Formula	Case	Method	Remark	Distance from the film's outermost cations to the electrode's first plane [Å]	Buckling of the electrode's first plane [Å]	Bader charge of the nearer half of the electrode [e/nm²]	Mean Bader charge of the film's outermost N [e]	Greatest height of the film's N beyond its outermost cations [Å]
a shorted capacitor of wurtzite Al0.67Sc0.33N (0001) between Pt(111) electrodes	8 cation planes thick, ordered alloy with zigzag chains of the rarer cation, fcc Pt strained to fit the film, abrupt single-domain model, with 1 N removed and 1 O added for each outermost cation at its top interface, polarized away from the top interface, at the interface that the polarization points toward	r2SCAN+rVV10	not checked against measurements	2.40	0.12	-5.30	-2.18	-0.43